compound	space group	system	method	result
WAsBr	-	2D sheet, -1% biaxial strain in its plane	PBEsol	mean distance to the nearest neighbour 2.581 Å; height between the outermost atoms 3.963 Å; shortest distance from W to its first shell of neighbours 2.564 Å; longest distance from W to its first shell of neighbours 3.066 Å
YSc$_{2}$N$_{3}$	P$\bar{3}$m1, No. 164	-4.5% biaxial strain in the (0001) plane, other dimensions held	PBEsol	mean distance to the nearest neighbour 2.217 Å; shortest distance from Sc to its first shell of neighbours 2.199 Å; longest distance from Sc to its first shell of neighbours 2.199 Å
ZrMn2	P63/mmc	on the lattice of TiMn2	PBEsol	mean distance to the nearest neighbour 2.455 Å; mean distance from the Zr site to its 16 nearest neighbours 2.779 Å
Ti$_{3}$SnS$_{8}$	-	2D sheet, on the lattice of Zr3SnS8	PBE	mean distance to the nearest neighbour 2.499 Å; height between the outermost atoms 2.698 Å; mean distance from the Ti site to its 6 nearest neighbours 2.491 Å
NiFe	R-3m	+1.5% biaxial strain in the (0001) plane, other dimensions held	PBEsol	mean distance to the nearest neighbour 2.504 Å; shortest distance from Ni to its first shell of neighbours 2.504 Å; longest distance from Ni to its first shell of neighbours 2.515 Å
SnO2	P6222	on the lattice of TiO2	r2SCAN	mean distance to the nearest neighbour 1.895 Å; mean distance from the Sn site to its 4 nearest neighbours 1.895 Å
BaAu2PbO4	C2/m	+1.5% biaxial strain in the (001) plane, other dimensions held	PBE	mean distance to the nearest neighbour 2.118 Å; shortest distance from Ba to its first shell of neighbours 2.675 Å; longest distance from Ba to its first shell of neighbours 2.800 Å
VNbC2	P-6m2	on the lattice of TaNbC2	PBEsol	mean distance to the nearest neighbour 2.125 Å; mean distance from the V site to its 5 nearest neighbours 2.154 Å